Calculated properties

the aqueous cleavage of the Si-H bond of SiH(GeH3)F-H (a cluster model of SiGe) by OH⁻, 3 further explicit waters, etchant at 1 mol/L, associative path by LC-ωPBE-D3(BJ)/SMD//B3LYP-D4 (remark: this method missed its lab check; in ωB97M-V/SMD it lies below a neighboring minimum, so is no barrier from that side) => Gibbs free energy of TS3 (H transfer) relative to the separated reactants at 25 °C 14.1 kJ/mol
the aqueous cleavage of the Si-H bond of Si(OSiH3)(SiH3)(OH)-H (a cluster model of silicon with oxygen) by OH⁻, 3 further explicit waters, etchant at 1 mol/L, associative path by PBE0-D3(BJ)/SMD//B3LYP-D4 (remark: this method missed its lab check; in ωB97M-V/SMD it lies below a neighboring minimum, so is no barrier from that side) => Gibbs free energy of TS3 (H transfer) relative to the separated reactants at 25 °C 3.8 kJ/mol
aqueous HF + H3PO4 etch step that breaks the Si-O bond of the SiO2 model cluster Si(OH)2F-OSiH3, associative mechanism, 3 additional explicit waters, preformed etchant complex at 1 mol/L by PBE0-D3(BJ)/SMD//B3LYP-D4 (remark: this method missed its lab check; in ωB97M-V/SMD it lies below a neighboring minimum, so is no barrier from that side) => relative Gibbs energy of TS3 (Si-O scission, 25 °C, separated reactants = 0) 32.4 kJ/mol
Si(SiH3)F2-SiH3 + H2O (F⁻-assisted aqueous Si–Si cleavage, Si cluster model), 3 extra explicit H2O, [etchant] = 1 M, associative pathway by ωB97M-V/SMD//B3LYP-D4 (remark: this method missed its lab check; in ωB97M-V/SMD it lies below a neighboring minimum, so is no barrier from that side) => Gibbs free energy of TS3 (H transfer) relative to the separated reactants at 25 °C 40.0 kJ/mol
the aqueous cleavage of the Si-O bond of Si(OH)3-OSn(OH)3 (a cluster model of a silicate of Sn) by H3PO4, 3 further explicit waters, etchant at 1 mol/L, associative path by ωB97M-V/SMD//B3LYP-D4 (remark: this method missed its lab check; in ωB97M-V/SMD it lies below a neighboring minimum, so is no barrier from that side; includes the metal's uptake of water; the metal may hold too few waters; forms with a further bridge, which can be much lower, were left out) => Gibbs free energy of TS3 (H transfer) relative to the separated reactants at 25 °C 5.6 kJ/mol, ΔG_TS4 relative to the sum of the isolated reactants (H transfer, T = 25 °C) 7.5 kJ/mol, relative free energy ΔG of the Si–O bond-breaking transition state TS5 at 25 °C (separated reactants taken as zero) 2.2 kJ/mol
cleavage of the Si–Ge bond by HF in water for the Si(GeH3)F2-GeH3 cluster model of SiGe, 3 extra explicit H2O, [etchant] = 1 M, associative pathway by r²SCAN-D4/SMD//B3LYP-D4 (remark: this method missed its lab check; in ωB97M-V/SMD it lies below a neighboring minimum, so is no barrier from that side) => Gibbs free energy of TS3 (2 H transfers) relative to the separated reactants at 25 °C 44.9 kJ/mol
Si–N bond cleavage in Si(OH)3-NHSiH3 (a silicon nitride cluster model) by HF2⁻ with NH4⁺ in aqueous solution, associative mechanism, 3 additional explicit waters, preformed etchant complex at 1 mol/L by PBE0-D3(BJ)/SMD//B3LYP-D4 (remark: this method missed its lab check; in ωB97M-V/SMD it lies below a neighboring minimum, so is no barrier from that side) => relative Gibbs energy of TS3 (Si-N scission, 25 °C, separated reactants = 0) -0.8 kJ/mol
the aqueous cleavage of the Si-N bond of Si(NH2)2(OH)-NHSiH3 (a cluster model of silicon nitride) by acetic acid, 3 further explicit waters, etchant at 1 mol/L, associative path by LC-ωPBE-D3(BJ)/SMD//B3LYP-D4 (remark: this method missed its lab check; in ωB97M-V/SMD it lies below a neighboring minimum, so is no barrier from that side) => Gibbs free energy of TS3 (H transfer) relative to the separated reactants at 25 °C -15.5 kJ/mol
reaction of Zr(OH)2F–OZr(OH)3 (model compound for ZrO2) with HF and the H3O⁺ ion that cleaves the Zr–O linkage in water, 3 additional explicit water molecules, 1 M preassociated etchant, incoming ligand binds to the metal first by r²SCAN-D4/SMD//B3LYP-D4 (remark: this method missed its lab check; in ωB97M-V/SMD it lies below a neighboring minimum, so is no barrier from that side; includes the metal's uptake of water; the metal may hold too few waters; forms with a further bridge, which can be much lower, were left out) => Gibbs free energy of TS3 (2 H transfers) relative to the separated reactants at 25 °C -122.2 kJ/mol
the aqueous cleavage of the Si-O bond of SiF3-OH by H3PO4, 3 further explicit waters, etchant at 1 mol/L, associative path by r²SCAN-D4/SMD//B3LYP-D4 (remark: this method missed its lab check; in ωB97M-V/SMD it lies below a neighboring minimum, so is no barrier from that side) => Gibbs free energy of TS3 (H transfer) relative to the separated reactants at 25 °C 8.2 kJ/mol
aqueous cleavage of the B-N bond of B(NH2)(OH)-NHB(NH2)2 (a cluster model of boron nitride) by HF with H3O⁺, associative mechanism, 3 additional explicit waters, preformed etchant complex at 1 mol/L by PBE0-D3(BJ)/SMD//B3LYP-D4 (remark: this method missed its lab check; no saddle was found, so a constrained structure stands in for it) => relative Gibbs energy of TS3 (B-N scission, 25 °C, separated reactants = 0) -14.2 kJ/mol
HF-induced Si–Si bond scission in the silicon model cluster SiH2(OH)–Si(SiH3)3 in the aqueous phase, 3 extra explicit H2O, [etchant] = 1 M, associative pathway by ωB97M-V/C-PCM//B3LYP-D4 (remark: this method missed its lab check; in ωB97M-V/SMD it lies below a neighboring minimum, so is no barrier from that side) => Gibbs free energy of TS3 (H transfer) relative to the separated reactants at 25 °C 44.6 kJ/mol
cleavage of the Si–O bond by HF in water for the Si(OSiH3)(OH)2-OSiH3 cluster model of SiO2, 6 extra explicit H2O, [etchant] = 1 M, associative pathway by ωB97M-V/C-PCM//B3LYP-D4 (remark: this method missed its lab check; in ωB97M-V/SMD it lies below a neighboring minimum, so is no barrier from that side) => relative Gibbs energy of TS3 (Si-O scission, 25 °C, separated reactants = 0) 39.9 kJ/mol
cleavage of the Si–O bond by HF in water for the Si(OH)2F-OSiH3 cluster model of SiO2, no further explicit waters, etchant at 1 mol/L, associative path by LC-ωPBE-D3(BJ)/SMD//B3LYP-D4 (remark: this method missed its lab check; in ωB97M-V/SMD it lies below a neighboring minimum, so is no barrier from that side; the vibrations don't confirm a saddle) => relative Gibbs energy of TS3 (Si-O scission, 25 °C, separated reactants = 0) 27.9 kJ/mol
H3PO4-aided aqueous reaction of water with the SiO2 model cluster Si(OH)3-OSiH3 that breaks the Si–O bond, 3 extra explicit H2O, [etchant] = 1 M, associative pathway by r²SCAN-D4/SMD//B3LYP-D4 (remark: this method missed its lab check; in ωB97M-V/SMD it lies below a neighboring minimum, so is no barrier from that side) => Gibbs free energy of TS3 (H transfer) relative to the separated reactants at 25 °C 62.1 kJ/mol, ΔG(TS4) vs. separated reactants (Si–O cleavage, 25 °C) 73.4 kJ/mol
the aqueous cleavage of the Ti-O bond of Ti(OH)2F-OTi(OH)3 (a cluster model of TiO2) by H3PO4, 3 further explicit waters, etchant at 1 mol/L, a path on which the metal first binds the new group by r²SCAN-D4/SMD//B3LYP-D4 (remark: this method missed its lab check; no saddle was found, so a constrained structure stands in for it; includes the metal's uptake of water; the metal may hold too few waters; forms with a further bridge, which can be much lower, were left out) => relative Gibbs energy of TS3 (Ti-O scission, 25 °C, separated reactants = 0) 3.1 kJ/mol
the aqueous cleavage of the Si-H bond of Si(SiH3)(SnH3)(OH)-H (a cluster model of SiGeSn) by OH⁻, 3 further explicit waters, etchant at 1 mol/L, associative path by PBE0-D3(BJ)/SMD//B3LYP-D4 (remark: this method missed its lab check; in ωB97M-V/SMD it lies below a neighboring minimum, so is no barrier from that side) => Gibbs free energy of TS3 (H transfer) relative to the separated reactants at 25 °C 12.8 kJ/mol
aqueous cleavage of the Si-Si bond of SiH(OSiH3)2-SiH3 (a cluster model of silicon's native oxide) by water, associative mechanism, in pure water, 3 extra water molecules treated explicitly by ωB97M-V/C-PCM//B3LYP-D4 (remark: this method missed its lab check; in ωB97M-V/SMD it lies below a neighboring minimum, so is no barrier from that side) => Gibbs free energy of TS3 (2 H transfers) relative to the separated reactants at 25 °C 73.9 kJ/mol
hydrolysis of the Si–N bond in the silicon nitride cluster model Si(NH2)(OH)2-NHSiH3 by water in aqueous solution, associative mechanism, in pure water, 3 extra water molecules treated explicitly by ωB97M-V/C-PCM//B3LYP-D4 (remark: this method missed its lab check; in ωB97M-V/SMD it lies below a neighboring minimum, so is no barrier from that side) => Gibbs free energy of TS3 (H transfer) relative to the separated reactants at 25 °C 36.1 kJ/mol, ΔG(TS4) vs. separated reactants (Si–N cleavage, 25 °C) 24.0 kJ/mol
cleavage of the Zr-O bond in Zr(OH)3-OSi(OH)3 (a model cluster for Zr silicate) by aqueous HCl, 3 additional explicit water molecules, 1 M preassociated etchant, incoming ligand binds to the metal first by ωB97M-V/C-PCM//B3LYP-D4 (remark: this method missed its lab check; the vibrations don't confirm a saddle; includes the metal's uptake of water; the metal may hold too few waters; forms with a further bridge, which can be much lower, were left out) => relative Gibbs energy of TS3 (Zr-O scission, 25 °C, separated reactants = 0) -25.4 kJ/mol
the aqueous cleavage of the Si-N bond of Si(OH)2-NH in the ring Si(OH)2NH(SiH2NH)2 (a cluster model of silicon nitride) by HF with H3O⁺, 3 further explicit waters, etchant at 1 mol/L, its parts already together, associative path by PBE0-D3(BJ)/SMD//B3LYP-D4 (remark: this method missed its lab check; no saddle was found, so a constrained structure stands in for it) => relative Gibbs energy of TS3 (Si-N scission, 25 °C, separated reactants = 0) -14.4 kJ/mol
Al-O bond-breaking reaction in wet etching of Al silicate (cluster model [Al(OH)3-OSi(OH)3]⁻) by aqueous HF, with 3 extra explicit water molecules and 1 M etchant, route where the new group first attaches to the metal by LC-ωPBE-D3(BJ)/SMD//B3LYP-D4 (remark: this method missed its lab check; in ωB97M-V/SMD it lies below a neighboring minimum, so is no barrier from that side; includes the metal's uptake of water; the metal may hold too few waters; forms with a further bridge, which can be much lower, were left out) => relative Gibbs energy of TS3 (Al-O scission, 25 °C, separated reactants = 0) 4.2 kJ/mol
Si-N bond breaking by H2O (H3PO4-assisted, aqueous, Si3N4 cluster model Si(NHSiH3)(NH2)2-NHSiH3), 3 extra explicit H2O, [etchant] = 1 M, associative pathway by ωB97M-V/C-PCM//B3LYP-D4 (remark: this method missed its lab check; in ωB97M-V/SMD it lies below a neighboring minimum, so is no barrier from that side) => Gibbs free energy of TS3 (2 H transfers) relative to the separated reactants at 25 °C 24.4 kJ/mol, ΔG_TS4 relative to the sum of the isolated reactants (H transfer, T = 25 °C) -7.4 kJ/mol, G(TS5) − G(separated reactants) for H transfer at 25 °C 5.3 kJ/mol
wet-etch step in which aqueous H2F3⁻ breaks the Si-O bond of the SiO2 cluster model SiF3-OSiH3, 3 extra explicit H2O, [etchant] = 1 M, associative pathway by r²SCAN-D4/SMD//B3LYP-D4 (remark: this method missed its lab check; in ωB97M-V/SMD it lies below a neighboring minimum, so is no barrier from that side) => Gibbs free energy of TS3 (H transfer) relative to the separated reactants at 25 °C -48.1 kJ/mol